| Formula | Space group | Method | Distance between the nearest scandium and nickel atoms [Å] | Distance between the nearest yttrium and nickel atoms [Å] | Distance between the nearest yttrium and zinc atoms [Å] |
|---|---|---|---|---|---|
| ZnNiScY | No. 216 | r²SCAN | 2.91 | 2.91 | 2.91 |